| crystal | case | theory | remark | strongest-binding-site segregation energy, relative to the most stable site in bulk Cu (negative if bound) [eV] |
|---|---|---|---|---|
| Al at the fcc Cu Σ13(431)[-111] STGB | 1.02 solutes per nm² of boundary | DFT (r2SCAN) | this method missed its lab check | -0.17 |